Computed values

Crystal, Symmetry, Method, "Adsorption energy of intact N2 from a machine-learned potential, with geometries optimized by the same potential [eV]"
Co8Al7(123) surface, P4/m, PET-MAD, -0.56
Th2Ni11Zn6(10-11) surface, R-3m, PET-MAD, -0.95
Li2Y3CoC3(001) surface, P42/mmc, PET-MAD, -1.00
CeIr3B(100) surface, Pm-3m, PET-MAD, -1.30
TaMoFeCoSi2(120) surface, Pmn21, PET-MAD, -0.89
Zr32BC24N7(001) surface, P4/mmm, PET-MAD, -0.99